First-principles data

Formula	Symmetry	Case	Functional	Remark	Substitution energy [eV]
ScAl<sub>2</sub>Ga<sub>3</sub>As<sub>6</sub>	P31m	substitutional Mg on the Al site (Mg<sub>Al</sub>), 1 of 6 replaced	PBE+D3(BJ)-ATM	doubtful	0.87
Pt<sub>2</sub>SSe<sub>3</sub>	P3m1	substitutional Br on the Se site (Br<sub>Se</sub>) (site 1 of 3), 1 of 12 replaced	MACE-MPA-0 (machine-learned potential)	doubtful: it includes the strain energy of another functional's geometry	0.28
MgZnSe<sub>2</sub>	P3m1	substitutional Ga on the Zn site (Ga<sub>Zn</sub>), 1 of 9 replaced	DFT-PBEsol	-	1.03
YCoGa<sub>5</sub>	P4/mmm	substitutional Zr on the Y site (Zr<sub>Y</sub>), 1 of 4 replaced	DFT-PBE	-	0.32
Hf<sub>3</sub>P<sub>2</sub>	Pnma	substitutional Nb on the Hf site (Nb<sub>Hf</sub>) (site 1 of 3), 1 of 24 replaced	DFT-PBE	doubtful: it includes the strain energy of another functional's geometry	0.68
TaRuCoAl	P4mm	substitutional Ni on the Ru site (Ni<sub>Ru</sub>), 1 of 8 replaced	r²SCAN+rVV10	-	0.88
WMo<sub>3</sub>S<sub>4</sub>Se<sub>4</sub>	P3m1	substitutional Cr on the Mo site (Cr<sub>Mo</sub>) (site 1 of 3), 1 of 9 replaced	PET-OMat-S+D3(BJ) (machine-learned potential)	-	0.55
Mo<sub>2</sub>SSe<sub>2</sub>Te	P3m1	substitutional Sb on the Se site (Sb<sub>Se</sub>) (site 1 of 2), 1 of 8 replaced	DFT (LDA)	doubtful: it includes the strain energy of another functional's geometry	1.87
Pb<sub>3</sub>Sn<sub>2</sub>S<sub>2</sub>Se<sub>3</sub>	Cm	substitutional Bi on the Pb site (Bi<sub>Pb</sub>) (site 1 of 3), 1 of 9 replaced	DFT-PBEsol	doubtful	0.75
TaMo<sub>3</sub>S<sub>8</sub>	P-6m2	substitutional Re on the Mo site (Re<sub>Mo</sub>) (site 1 of 2), 1 of 9 replaced	DFT-PBE	doubtful: it includes the strain energy of another functional's geometry	1.74
fcc Ni	-	substitutional Pd (Pd<sub>Ni</sub>), 1 of 27 replaced	PET-OMat-S (machine-learned potential)	-	0.24
HfSn<sub>3</sub>S<sub>7</sub>Se	Pm	substitutional Al on the Sn site (Al<sub>Sn</sub>) (site 3 of 3), 1 of 6 replaced	PBE+D3(BJ)	-	-0.78
La<sub>2</sub>Sb<sub>2</sub>TeS	P4/nmm	substitutional Br on the S site (Br<sub>S</sub>), 1 of 4 replaced	PBE+D3	doubtful: it includes the strain energy of another functional's geometry	0.33
Li<sub>2</sub>Zn<sub>2</sub>PAs	R3m	substitutional Si on the P site (Si<sub>P</sub>), +1.2% equibiaxial strain in (0001) ∥ cubic {111}, replacing 1 in every 4	DFT (r2SCAN)	doubtful: it includes the strain energy of another functional's geometry	1.89
GeSi<sub>9</sub>	I-4	substitutional P on the Si site (P<sub>Si</sub>) (site 1 of 3), 1 of 27 replaced	PET-OMat-S (machine-learned potential)	-	0.09
TaWMo<sub>2</sub>	Fm-3m	substitutional Ag on the Mo site (Ag<sub>Mo</sub>), 1 of 16 replaced	LAK	doubtful: it includes the strain energy of another functional's geometry	2.60
CdZnO<sub>2</sub>	P3m1	substitutional In on the Cd site (In<sub>Cd</sub>), 1 of 9 replaced	DFT-PBE	-	-1.09
Bi<sub>2</sub>TeI	R-3m	substitutional As on the Te site (As<sub>Te</sub>), 1 of 8 replaced	SevenNet-0 (machine-learned potential)	doubtful: it includes the strain energy of another functional's geometry	0.84
AlP	Imm2	S substituting for P, under +0.8% of biaxial strain in the (110) plane, 1 in 16	PET-OMat-S (machine-learned potential)	-	-0.34
InGaAsSb	Pmm2	substitutional Si on the Ga site (Si<sub>Ga</sub>), 1 of 8 replaced	MACE-MPA-0 (machine-learned potential)	-	1.03
BaSrNiWO<sub>6</sub>	F-43m	substitutional La on the Ba site (La<sub>Ba</sub>), 1 of 4 replaced	DFT-PBEsol	-	-1.19
In<sub>4</sub>Se<sub>3</sub>S	P3m1	substitutional As on the Se site (As<sub>Se</sub>) (site 1 of 3), 1 of 12 replaced	r²SCAN+D3(BJ)	doubtful: it includes the strain energy of another functional's geometry	1.78
AgSe	F-43m	Li substituting for Ag, 1 in 16	DFT-PBE	-	-1.31
Na<sub>3</sub>BiO<sub>4</sub>	P2/c	substitutional Sn on the Bi site (Sn<sub>Bi</sub>), 1 of 4 replaced	PET-OMat-S (machine-learned potential)	-	-0.87